Simulation summary

| crystal | space group | theory | result |
|---|---|---|---|
| ordered Ba₀.₅Ca₀.₅TiO₃ | R3, No. 146 | hybrid DFT (HSE06) | calculated minimum direct energy gap 4.31 eV; mass per unit volume 5.02 g/cc; ΔE vs. competing phases 40 meV/atom |
| TlAlS2 | C2/c | hybrid DFT (HSE06) | calculated minimum direct energy gap 2.62 eV; bandgap calculated with spin–orbit coupling (SOC) 2.31 eV |
| VTa₂Ba₂KO₉ | P3̄m1, No. 164 | hybrid DFT (HSE06) | calculated minimum direct energy gap 2.49 eV; bandgap calculated with spin–orbit coupling (SOC) 2.19 eV |
| Ga3AsS3 | Pc | hybrid DFT (HSE06) | calculated minimum direct energy gap 2.72 eV |